DFT results

DFT (r2SCAN) gives an ordered alloy with Mg on 1 of 16 W sites in W (Im$\bar{3}$m, no. 229) (W$_{15}$Mg (Pm-3m), neutral cell) (remark: good to about 1 Å³) a volume change per Mg atom (from the pure host) of 0.2 Å³.